First-principles data

Au2Ag7 (No. 189) / PBEsol / elastic stiffness c33 220.0 GPa / elastic stiffness c44 13.54 GPa / polycrystalline Poisson's ratio ν (Hill average) 0.399 / longitudinal wave velocity of the polycrystalline aggregate 3.619 km s⁻¹ / polycrystalline shear wave velocity 1.485 km s⁻¹ / Debye temperature Θ_D from the average sound velocity 195.1 K
CoPt4Ni2Cu (No. 99), Pd_Ni defect (site 2 of 2), x_Pd = 25% / optPBE-vdW / density of electronic states g(E) within roughly 0.4 eV on either side of the Fermi level 1.232 states/eV per atom / spin polarization near the Fermi level -31.18 % / total magnetization of the cell 8.08 Bohr magnetons / largest on-site spin moment 1.862 Bohr magnetons
HfTaMn2 (P4/mmm), (110) surface, 6.5 Å film / LDA / total magnetic moment per atom 0.52 μB per atom
Ag2ZnF5 (No. 63), (001) surface, film 15.9 angstroms in thickness / HISS / work function Φ 7.96 eV
In6N2P3As (No. 156), Se_P defect (site 1 of 3), 1 out of 9 / HSE06 / calculated highest occupied to lowest unoccupied eigenvalue gap 0.000 eV
Pd8Ge (I4/mmm), neutral Pd vacancy (next to 1 Ge and 11 Pd), 27-atom cell / PBEsol / density of electronic states g(E) within roughly 0.4 eV on either side of the Fermi level 1.060 states/eV per atom
ScZr5N6 (No. 12), (010) surface, film 4.8 angstroms in thickness / LDA / density of electronic states g(E) within roughly 0.2 eV on either side of the Fermi level 0.629 states/eV per atom
SrTiO3 (P21/m), (010) surface, 3.8 Å film / HSE06 / EA 1.12 eV [experimental value: SrTiO3 (Pm-3m): electron affinity = 3.9 eV]
ZrPd2Sb (No. 194), (10-10) surface, film 3.8 angstroms in thickness / r²SCAN / work function Φ 3.94 eV
Ti2MoPt (No. 123) / EAM (force field) / average volume per atom 16.4 Å³ per atom
Ru3Co3Ni2 (No. 25) / PBEsol / average volume per atom 11.6 Å³ per atom
4Hb-tantalum(IV) selenide, Au_Ta defect (site 2 of 2), 1 out of 12 / r2SCAN+D3(BJ) / substitution energy E_sub 4.12 eV
ScAl2B3N6 (Cm), neutral B interstitial, 36-atom cell / r²SCAN / calculated largest eigenvalue gap in the neighborhood of the Fermi level 1.052 eV / calculated highest occupied to lowest unoccupied eigenvalue gap 0.000 eV
ZrAu2Al2 (P4/nmm), (100) surface, 8.1 Å film / LDA (remark: doubtful: it includes the strain energy of another functional's geometry) / surface energy 1.67 J m⁻²
W2HfTiSi2Ge6 (No. 5) / mBEEF (remark: doubtful: it includes the strain energy of another functional's geometry) / ΔH_f -0.15 eV/atom
AgIn3 (P-6m2), (11-20) surface, 6.5 Å film / HSE06 (remark: doubtful: it includes the strain energy of another functional's geometry) / surface energy 0.39 J m⁻²
Ba2MgAg3Zn4 (No. 115), neutral Ag_i defect, 30-atom supercell, elemental reference states / optB88-vdW (remark: doubtful: it includes the strain energy of another functional's geometry) / formation energy 0.95 eV
Ti6C2O (No. 136), (001) surface, film 18.3 angstroms in thickness / r²SCAN / density of electronic states g(E) within roughly 0.2 eV on either side of the Fermi level 0.660 states/eV per atom
Cd2Hg2SSe3 (No. 156), neutral v_Se defect (site 2 of 3), 32-atom supercell, elemental reference states / HSE06 (remark: doubtful: it includes the strain energy of another functional's geometry) / formation energy 2.19 eV
Hf3Se4 (C2/m) / PET-OMat-S (machine-learned potential) / bulk elastic modulus 73 GPa
Nb6Mo5Ge (C2/m), W substituting for Mo (site 3 of 3), 1 in 10 / r2SCAN-L / density of electronic states g(E) within roughly 0.4 eV on either side of the Fermi level 0.631 states/eV per atom
Au6Si (No. 123) / MS-B86bl / density of electronic states g(E) within roughly 0.4 eV on either side of the Fermi level 0.318 states/eV per atom
Ta2Nb3VC3 (No. 156), Cr_V defect, 1 out of 4 / r²SCAN / substitution energy E_sub 1.18 eV
WCuAl (No. 151) / PBEsol / average volume per atom 14.1 Å³ per atom
B20 cobalt monosilicide, Cu_Si defect, 1 out of 16 / vdW-DF-cx (remark: doubtful: it includes the strain energy of another functional's geometry) / substitution energy E_sub 1.93 eV
Mo2RhPt (No. 123), neutral Pt_Rh defect, 32-atom supercell, elemental reference states / rev-vdW-DF2 (remark: doubtful: it includes the strain energy of another functional's geometry) / formation energy -0.08 eV
ScIrRh6 (Fm-3m), neutral Sc vacancy, 32-atom cell / r²SCAN / mean radial displacement of the defect's first coordination shell (positive outward) -0.065 Å / maximum host-atom displacement 0.065 Å
V2CoAl (No. 139), neutral Va_V defect (next to 5 Al, 4 Co and 5 V), 32-atom supercell, elemental reference states / r²SCAN (remark: doubtful: it includes the strain energy of another functional's geometry) / formation energy 2.98 eV
Pt4Cu3Al3 (No. 156), neutral v_Pt defect (next to 5 Al, 3 Cu and 3 Pt), cell size N_atoms = 30 / r²SCAN / density of electronic states g(E) within roughly 0.4 eV on either side of the Fermi level 0.353 states/eV per atom
Sr2Au4ZnAl3 (No. 115) / MGGAC / density of electronic states g(E) within roughly 0.4 eV on either side of the Fermi level 0.471 states/eV per atom
CuIn2PSe2 (No. 119) / PBEsol / ΔH_f -0.34 eV/atom
Sr2SbBr (No. 141), (101) surface, film 17.5 angstroms in thickness / PBEsol / EA 1.95 eV